Computed values

According to DFT-PBEsol, AgAuCuNbTe4 (P222) has an electron effective mass of 0.85 m_e.
According to DFT-PBEsol, CuAgB2S2Se2 (C2) has a formation energy of -0.20 eV/atom.
At the DFT (LDA) level, trigonal Zr3SeTe5 (P3m1, trigonal) ((0001) biaxial strain, ε = -0.8%) shows a density of states within about 0.2 eV of the Fermi level of 0.302 states/eV per atom.
At the DFT-r2SCAN level, CdHg2Zn2S5 (I-4m2) shows a volume of 23.1 Å³/atom.
According to r2SCAN+SOC, tetragonal magnesium boron nitride (P4/mmm, tetragonal) has an electron effective mass of 0.30 m_e.
According to DFT-PBEsol, orthorhombic ordered Mg0.5Cd0.25Zn0.25Se0.75S0.25 (Amm2, orthorhombic) has a static dielectric constant of 8.6.
At the DFT-r2SCAN level, rhombohedral Ga5AlSb6 (gallium aluminum antimonide) (R3, rhombohedral) shows a hole mass (harmonic mean over directions) of 0.096 m_e.
According to mBEEF, hexagonal V-Ir-Co compound VIrCo (P63/mmc, hexagonal) has a volume of 12.0 Å³/atom.
According to DFT-r2SCAN, Cs2CaCd2S4 (C2/m) (+1.2% uniaxial strain along [100]) (remark: without LO-TO splitting) has a highest zone-center phonon of 293 cm-1.
According to BEEF-vdW, triclinic Al2SeSH2 (P1, triclinic) has a formation energy of -0.56 eV/atom.
According to optB88-vdW, BaSrAg2Ge6 (Amm2) has a volume of 24.1 Å³/atom.
According to MACE-MPA-0 (machine-learned potential), rhombohedral ordered Sn0.3Si0.7 (R3m, rhombohedral) has a bulk modulus of 74 GPa.